Simulation summary

Within r2SCAN, a Ti substitutional on C in zinc-blende CSi is found to have a d_min(Ti–C), q = +3 of 2.05 Å, an off-center displacement of Ti (charge state +3) of 1.45 Å, a d_min(Ti–C), q = +2 of 2.09 Å, an off-center displacement of Ti (charge state +2) of 1.40 Å, a d_min(Ti–C), q = +1 of 2.08 Å and an off-center displacement of Ti (charge state +1) of 1.42 Å.